First-principles data

With ωB97M-V/C-PCM//B3LYP-D4, we obtain for the aqueous cleavage of the Ta-O bond of TaO(OH)2-OTaO(OH)2 (a cluster model of Ta2O5) by acid hydrolysis with H3O⁺ (1 further explicit water, etchant at 1 mol/L, hydrolysis) (remark: this method missed its lab check; includes the metal's uptake of water; the metal may hold too few waters; with so few waters the separated reactants lie too high, so the etchant seems too reactive; forms with a further bridge, which can be much lower, were left out) a Gibbs energy of the reactant complex relative to the separated reactants (25 °C) of -99.3 kJ/mol and a Gibbs energy of the product complex relative to the separated reactants (25 °C) of 19.9 kJ/mol.